First-principles data

C10H12MnO4P (space group P-1) was studied in r²SCAN+rVV10 shifted to the HSE06 gap, where its refractive index at long wavelengths equals 1.82, its electronic permittivity equals 3.33, its refractive index at 589 nm equals 1.87, its birefringence at long wavelengths equals 0.047, its birefringence at 589 nm equals 0.052 and its Abbe number equals 27.